Q: What does r2SCAN+rVV10 give for monoclinic BaTiSe3 (space group Cc)?
A: The E_f is -1.8 eV atom⁻¹.

Task: estimate the r2SCAN+rVV10 result for La3AsP2 (space group I4/mmm).
Answer: centroid of the occupied As 4p PDOS (EF = 0) -1.52 eV, P 3p orbital occupancy per atom 4.0 and centroid of the occupied P 3p PDOS (EF = 0) -1.53 eV